Computed values

We ran r²SCAN, initial state alone on Zr₆In₄C₃H₂ (space group R3m, No. 160) (element: In) and found that its mean initial-state EB(In 3d5/2) is 443.87 eV and its maximum In 3d5/2 BE difference between sites (initial-state estimate) is 0.89 eV.